Computed values

r2SCAN+U predicts that Cr2InF6 (space group C2) (remark: without LO-TO splitting) has a highest optical phonon frequency at Γ of 522 cm^-1.
HSE06 with spin–orbit coupling predicts that electrons in wurtzite BeS (space group P63mc) has a largest ratio of power factor to scattering time at 300 K of 25 ×10¹⁰ W/(m K² s), a largest ratio of power factor to scattering time at 600 K of 75 ×10¹⁰ W/(m K² s) and a largest ratio of power factor to scattering time at 900 K of 130 ×10¹⁰ W/(m K² s).
DFT (r2SCAN) gives LT-Mo2ZrO8 a Kurtz–Perry effective second-harmonic generation coefficient dKP of 1.25 pm/V, a max. d_SHG (all polarizations parallel) of 2.64 pm/V and a Miller's ratio of 0.084 pm/V.
DFT (r2SCAN) gives AlV2Nb (space group Fm-3m) an rms vibrational amplitude of niobium along a single axis at T = 298 K of 0.058 Å, an rms vibrational amplitude of vanadium along a single axis at T = 298 K of 0.066 Å and an rms vibrational amplitude of aluminum along a single axis at T = 298 K of 0.070 Å.
DFT (r2SCAN) predicts that VNb3S6 (space group P6322) has a √⟨u_c²⟩ of Nb at 298 K of 0.059 Å, a u_rms of Nb perpendicular to c at 298 K of 0.056 Å, a √⟨u_c²⟩ of V at 298 K of 0.060 Å, a u_rms of V perpendicular to c at 298 K of 0.069 Å, a √⟨u_c²⟩ of S at 298 K of 0.068 Å and a u_rms of S perpendicular to c at 298 K of 0.067 Å.
hybrid DFT (HSE06) gives monoclinic Mo2HfO8 (space group C2/c) an optical dielectric constant of 4.19, an optical refractive index of 2.05, a n_max − n_min of 0.053, a reflectance in the transparent region below the gap of 0.118 and an αel of 17.5 Å³ per formula unit.
r2SCAN with spin–orbit coupling gives p-type carriers in InYBa2Te5 (space group Cmc21) (remark: The undoped crystal's own electrons and holes change the coefficient by 10 μV/K or more up to 10¹⁸ per cm³ at 900 K, and the second set's often at heavier doping and lower temperature too. Those values hang on the gap, and on giving electrons and holes the same relaxation time. r2SCAN usually makes a gap too narrow. HSE06 gives these bands a gap of 1.14 eV) a largest ratio of power factor to scattering time at 300 K of 4.5 ×10¹⁰ W/(m K² s), a largest ratio of power factor to scattering time at 600 K of 11 ×10¹⁰ W/(m K² s) and a largest ratio of power factor to scattering time at 900 K of 16 ×10¹⁰ W/(m K² s).
DFT (r2SCAN) predicts that Sc3GeSe2 (space group Immm) has an rms vibrational amplitude of scandium along a single axis at T = 298 K of 0.085 Å, an rms vibrational amplitude of germanium along a single axis at T = 298 K of 0.075 Å and an rms vibrational amplitude of selenium along a single axis at T = 298 K of 0.077 Å.
HSE06 with spin–orbit coupling predicts that electrons in vaterite-type YBO3 (space group C2/c) has a thermopower S with 1e+18 carriers/cm³ at 300 K of -641 μV/K, a thermopower S with 1e+19 carriers/cm³ at 300 K of -443 μV/K, a thermopower S with 1e+20 carriers/cm³ at 300 K of -254 μV/K and a thermopower S with 1e+21 carriers/cm³ at 300 K of -91 μV/K.
r2SCAN with spin–orbit coupling predicts that n-type carriers in CeAsO4F (space group Pnma) (remark: The undoped crystal's own electrons and holes change the coefficient by 10 μV/K or more up to 10¹⁸ per cm³ at 900 K, and the second set's often at heavier doping and lower temperature too. Those values hang on the gap, and on giving electrons and holes the same relaxation time. r2SCAN usually makes a gap too narrow. HSE06 gives these bands a gap of 3.17 eV; The electrons are so heavy that they may hop rather than move in bands, which the calculation assumes) has a thermopower S with 1e+18 carriers/cm³ at 600 K of -934 μV/K, a thermopower S with 1e+19 carriers/cm³ at 600 K of -736 μV/K, a thermopower S with 1e+20 carriers/cm³ at 600 K of -538 μV/K and a thermopower S with 1e+21 carriers/cm³ at 600 K of -339 μV/K.
DFT (r2SCAN) predicts that SrSiO3 (space group P212121) has a static dielectric constant of 9.9. Experiment gives SrSiO3 (C2/c) a static permittivity of 7 (approximate value).
HSE06 with spin–orbit coupling predicts that n-type carriers in Ga4Sr3O9 (space group P-1) has a thermopower S with 1e+18 carriers/cm³ at 300 K of -371 μV/K, a thermopower S with 1e+19 carriers/cm³ at 300 K of -183 μV/K and a thermopower S with 1e+20 carriers/cm³ at 300 K of -54 μV/K.
DFT (r2SCAN) gives Y2Ni3PdGe4 (space group P-4m2) a Fermi velocity vF (rms) of 0.52 ×10⁶ m/s, a logarithmic average phonon frequency ω_log of 14 meV, an α²F(ω)/ω-weighted RMS phonon energy of 17 meV, a λ⟨ω²⟩ of 130 meV², a phonon energy at which the cumulative electron-phonon coupling λ(ω) reaches half its total of 15 meV and a highest phonon energy ħω_max of 35 meV.
DFT-PBEsol gives PtNi3 (space group I4/mmm) an electrical resistivity along the a axis at 300 K of 3.5 μΩ·cm and an electrical resistivity along the c axis at 300 K of 4.0 μΩ·cm.
r2SCAN+rVV10 gives AgC2N3 (space group Pnma) a distance between the nearest carbon and nitrogen atoms of 1.17 Å and a distance between the nearest silver and nitrogen atoms of 2.08 Å.
r2SCAN+rVV10 predicts that Pt2KSe3 (space group R-3m) has a √⟨u_c²⟩ of K at 298 K of 0.136 Å, a u_rms of K perpendicular to c at 298 K of 0.175 Å, a √⟨u_c²⟩ of Pt at 298 K of 0.135 Å, a u_rms of Pt perpendicular to c at 298 K of 0.087 Å, a √⟨u_c²⟩ of Se at 298 K of 0.136 Å and a u_rms of Se perpendicular to c at 298 K of 0.101 Å.
DFT (r2SCAN) gives VYO4 (space group I41/amd) a Fröhlich coupling constant α for electrons of 2.66, a polaronic binding energy of a conduction electron of 182 meV, an electron polaron mass of 2.1 m0, a Fröhlich coupling constant α for holes of 5.44, a polaron binding energy for holes of 393 meV and an average longitudinal optical (LO) phonon energy of 66 meV.
r2SCAN with spin–orbit coupling predicts that p-type carriers in RhAgS2 (space group R-3m) (remark: The undoped crystal's own electrons and holes change the coefficient by 10 μV/K or more up to 10¹⁸ per cm³ at 600 K and up to 10¹⁹ at 900 K, and the second set's often at heavier doping and lower temperature too. Those values, of which some even have their sign reversed, hang on the gap, and on giving electrons and holes the same relaxation time. r2SCAN usually makes a gap too narrow. HSE06 gives these bands a gap of 1.64 eV) has a thermopower S with 1e+18 carriers/cm³ at 300 K of 697 μV/K, a thermopower S with 1e+19 carriers/cm³ at 300 K of 499 μV/K, a thermopower S with 1e+20 carriers/cm³ at 300 K of 302 μV/K and a thermopower S with 1e+21 carriers/cm³ at 300 K of 120 μV/K.
r2SCAN and r2SCAN+rVV10 predicts that β-K2SO4-type ZnCs2Cl4 has a static dielectric constant of 6.8.
DFT (r2SCAN) predicts that GaGeO3 (space group P-31m) (for T = 300 K) has a frequency below which phonons contribute 50% of κL of 62 cm^-1 and a frequency below which phonons contribute 90% of κL of 149 cm^-1.
HSE06 with spin–orbit coupling predicts that SnHgCu2Se2S2 (space group Fmm2) has an undoped electrical conductivity over relaxation time at 300 K of 3.4e-05 ×10¹⁸ per Ω m s, an undoped electrical conductivity over relaxation time at 600 K of 0.020 ×10¹⁸ per Ω m s and an undoped electrical conductivity over relaxation time at 900 K of 0.22 ×10¹⁸ per Ω m s.
r2SCAN with spin–orbit coupling gives electrons in LiYW2O8 (space group P2/c) (remark: The electrons are so heavy that they may hop rather than move in bands, which the calculation assumes) a thermopower S with 1e+18 carriers/cm³ at 900 K of -813 μV/K, a thermopower S with 1e+19 carriers/cm³ at 900 K of -615 μV/K, a thermopower S with 1e+20 carriers/cm³ at 900 K of -416 μV/K and a thermopower S with 1e+21 carriers/cm³ at 900 K of -216 μV/K.
DFT (r2SCAN) predicts that BaSi7P10 (space group P1) (remark: signs depend on the cell's orientation) has an e31 component of the piezoelectric stress tensor of 0.05 C m⁻², an e32 component of the piezoelectric stress tensor of 0.08 C m⁻², an e33 component of the piezoelectric stress tensor of -0.27 C m⁻², an e34 component of the piezoelectric stress tensor of -0.12 C m⁻², an e35 component of the piezoelectric stress tensor of -0.06 C m⁻² and an e36 component of the piezoelectric stress tensor of -0.09 C m⁻².
r2SCAN with spin–orbit coupling gives holes in ilmenite CdTiO3 (space group R-3) a largest ratio of power factor to scattering time at 300 K of 48 ×10¹⁰ W/(m K² s), a largest ratio of power factor to scattering time at 600 K of 61 ×10¹⁰ W/(m K² s) and a largest ratio of power factor to scattering time at 900 K of 61 ×10¹⁰ W/(m K² s).